Simulation summary

| Crystal | Symmetry | Case | Theory | Frequency of the lowest Γ-point optical mode (negative values denote imaginary frequencies) [cm^-1] |
|---|---|---|---|---|
| Sn2SiC | P3m1, no. 156 | uniaxially strained by +2% along [0001], zero transverse strain | DFT-r2SCAN | 64.24 |